Simulation summary

MoWVReS<sub>8</sub> in Cm by rVV10 => ΔE<sub>mix</sub> vs. Imm2 W<sub>2</sub>VReS<sub>8</sub> and Imm2 Mo<sub>2</sub>VReS<sub>8</sub> -1.158 meV per atom